{"formula": "Sn4TiS5Se5", "sg": "P3m1", "case": "substitutional bromine impurity at the selenium site (Br_Se) (site 3 of 5), 1 in 15", "xc": "LDA", "remark": "doubtful", "net spin moment of the cell [μB]": 0.443, "largest spin moment on one atom [μB]": 0.046}
{"formula": "Co2BaS3", "sg": "Cmcm", "case": "substitutional nitrogen impurity at the sulfur site (N_S) (4-fold site), 1 in 12", "xc": "HSE03", "net spin moment of the cell [μB]": 19, "largest spin moment on one atom [μB]": 2.417}
{"formula": "ilmenite-type ZnSiO3", "sg": "R-3", "case": "B substituting for Si, 1 in 8", "xc": "BEEF-vdW", "net spin moment of the cell [μB]": 0.999, "largest spin moment on one atom [μB]": 0.194}
{"formula": "trigonal GST-147", "case": "substitutional platinum impurity at the antimony site (Pt_Sb) (site 1 of 2), 1 in 16", "xc": "PBEsol", "remark": "doubtful", "net spin moment of the cell [μB]": 0.000, "largest spin moment on one atom [μB]": 0.000}